Calculated properties

CdZn₂Se₃, neutral Zn antisite on the Cd site in a sheet, relative to the pure elements, supercell of 36 atoms | DFT-PBEsol | formation energy: -0.3 eV
Rh3Sn4 (R-3m), (10-11) surface, 10.5 Å film | hybrid DFT (HSE06) | work function: 4.3 eV